DFT results

zinc blende GaN with Y on 50% of the cation sites, stress-free, one quasi-random Ga24Y24N48 cell by r2SCAN+rVV10 -> effective CN of Ga 4.0, mean bond length around Ga 1.990 Å, effective CN of Y 4.0, mean bond length around Y 2.237 Å, effective CN of N 3.6, mean bond length around N 2.075 Å